DFT results

Crystal  Space group  Theory  Magnetic moment [μB/atom]
TiWO5  Cc  r²SCAN+rVV10  0.00
BaHg2(AsO4)2  C2/m  DFT (r2SCAN)  0.00